According to PBE, orthorhombic Ca2Zr2SO5 in Pmn21 has a harmonic average of the effective mass of holes over crystal directions of 1.357 m_0 and a ΔH_mix relative to CaZrO3 (Pnma) and CaZrS3 (Pnma) of 45.47 meV/atom.

At the optB88-vdW level, a sheet of HfSSe in C2/m (2 layers) shows a harmonic average of the effective mass of holes over crystal directions of 0.210 m_0.

At the LDA level, a nanosheet of orthorhombic antimony selenide in Pnma (2 monolayers) shows a harmonic average of the effective mass of holes over crystal directions of 0.685 m_0.

At the PBEsol level, rhombohedral SrZrO2 in R3m (remark: doubtful: the gap is so narrow that the bands may be inverted) shows a harmonic average of the effective mass of holes over crystal directions of 1.346 m_0.

At the r2SCAN level, rhombohedral Ga2AlInO6 in R3 shows a harmonic average of the effective mass of holes over crystal directions of 1.702 m_0 and a ΔH_mix relative to GaAlO3 (R32) and GaInO3 (R32) of 4.769 meV/atom.

According to PBEsol, cubic Ba4S3O in Pm-3m has a harmonic average of the effective mass of holes over crystal directions of 1.201 m_0, a Voigt–Reuss–Hill shear modulus of 27.93 GPa, an aggregate Young's modulus Y (VRH) of 70.64 GPa, an ω_max(Γ) of the simulation cell of 193.3 cm-1, a Poisson's ratio νH in the Hill approximation of 0.265 and a polycrystalline longitudinal sound velocity of 4.329 km/s.

According to LDA, rhombohedral cadmium chloride in R-3m (remark: doubtful) has a harmonic average of the effective mass of holes over crystal directions of 1.238 m_0.

At the PBEsol level, MgCdSeS in Cm shows a harmonic average of the effective mass of holes over crystal directions of 0.427 m_0, a Voigt–Reuss–Hill shear modulus of 15.75 GPa, an aggregate Young's modulus Y (VRH) of 43.04 GPa, an ω_max(Γ) of the simulation cell of 319.4 cm-1, a ΔH_mix relative to MgCdS2 (P3m1) and MgCdSe2 (P3m1) of 6.271 meV/atom and a Poisson's ratio νH in the Hill approximation of 0.366.

According to r²SCAN+D4, monoclinic In3GaSe3S in Cm has a harmonic average of the effective mass of holes over crystal directions of 0.296 m_0.

At the PBE level, monoclinic NaLi3C2O6 in C2/m (remark: doubtful) shows a harmonic average of the effective mass of holes over crystal directions of 3.742 m_0.

At the r2SCAN level, orthorhombic Mg6Zn2Te7Se in Imm2 shows a harmonic average of the effective mass of holes over crystal directions of 0.377 m_0.

At the r2SCAN level, AlGa3As3Sb in Pmm2 (remark: doubtful) shows a harmonic average of the effective mass of holes over crystal directions of 0.275 m_0.

At the LDA level, rhombohedral NaBiAsBr in R3m shows a harmonic average of the effective mass of holes over crystal directions of 0.410 m_0.

According to PBEsol, hexagonal lithium phosphide in P6/mmm has a harmonic average of the effective mass of holes over crystal directions of 0.663 m_0 and an ω_max(Γ) of the simulation cell of 543.0 cm-1.

According to WC, KMg4AsO3 in P-6m2 has a harmonic average of the effective mass of holes over crystal directions of 0.780 m_0.

At the AM05 level, monoclinic La2SeO6 in C2/c (remark: doubtful) shows a harmonic average of the effective mass of holes over crystal directions of 3.056 m_0.

According to GLLB-SC, BiSb3S6 in Cm (remark: doubtful) has a harmonic average of the effective mass of holes over crystal directions of 0.816 m_0.

At the PBE+D3(BJ) level, monoclinic Hf4ZrSe10 in C2/m (remark: doubtful: the gap is so narrow that the bands may be inverted) shows a harmonic average of the effective mass of holes over crystal directions of 0.374 m_0.

According to LDA, a nanosheet of monoclinic HfTiS4 in P2/m (thickness 1 layer) (remark: doubtful: the gap is so narrow that the bands may be inverted) has a harmonic average of the effective mass of holes over crystal directions of 0.168 m_0.

At the PBE+D3 level, 1T-SnSe2 in P-3m1 shows a harmonic average of the effective mass of holes over crystal directions of 0.571 m_0.

According to LDA, Cs2SnCl3I3 in Fmm2 has a harmonic average of the effective mass of holes over crystal directions of 0.778 m_0.

At the PBE level, tetragonal Cs2PbGeI6 in P4/m shows a harmonic average of the effective mass of holes over crystal directions of 0.157 m_0, a Voigt–Reuss–Hill shear modulus of 7.42 GPa, an aggregate Young's modulus Y (VRH) of 19.25 GPa, an ω_max(Γ) of the simulation cell of 108.7 cm-1, a Poisson's ratio νH in the Hill approximation of 0.298 and a polycrystalline longitudinal sound velocity of 2.366 km/s.

At the PBEsol+D3(BJ) level, perovskite MgGeO3 in Pnma (remark: doubtful) shows a harmonic average of the effective mass of holes over crystal directions of 1.415 m_0.

According to PBEsol, Al4BSb5 in Imm2 has a harmonic average of the effective mass of holes over crystal directions of 0.143 m_0, a Voigt–Reuss–Hill shear modulus of 33.01 GPa, an aggregate Young's modulus Y (VRH) of 83.53 GPa, a Poisson's ratio νH in the Hill approximation of 0.266 and an estimated Vickers hardness (empirical correlation) of 4.984 GPa.

According to PBE, Li2Zn2PAs in R3m has a harmonic average of the effective mass of holes over crystal directions of 0.162 m_0.

At the r2SCAN level, a nanosheet of antimony phosphate shows a harmonic average of the effective mass of holes over crystal directions of 1.484 m_0.

At the PBEsol level, triclinic Cd4Zn2Te5S in P1 shows a harmonic average of the effective mass of holes over crystal directions of 0.161 m_0, a Voigt–Reuss–Hill shear modulus of 17.41 GPa, an aggregate Young's modulus Y (VRH) of 46.43 GPa, an ω_max(Γ) of the simulation cell of 276.4 cm-1, a ΔH_mix relative to Cd2ZnTe3 (C2) and Cd2ZnS3 (C2) of 16.58 meV/atom and a Poisson's ratio νH in the Hill approximation of 0.334.

According to r²SCAN+D3(BJ), monoclinic HfPtS2Se2 in Pm has a harmonic average of the effective mass of holes over crystal directions of 1.049 m_0.

At the PBE+D3(BJ) level, monoclinic AlIn3Ga2Se4S2 in Cm shows a harmonic average of the effective mass of holes over crystal directions of 0.286 m_0 and a ΔH_mix relative to In2GaSe2S (Cm) and Al2GaSe2S (Cm) of -8.000 meV/atom.

According to PBE, rhombohedral In2ScAlO6 in R3 (remark: doubtful) has a harmonic average of the effective mass of holes over crystal directions of 2.554 m_0.

According to PBE, orthorhombic BeCdHg2Zn4Se4Te4 in Fmm2 (remark: doubtful) has a harmonic average of the effective mass of holes over crystal directions of 0.154 m_0.

According to PBE, orthorhombic Pb4SnSeTeS3 in Imm2 (remark: doubtful: the gap is so narrow that the bands may be inverted) has a harmonic average of the effective mass of holes over crystal directions of 0.125 m_0.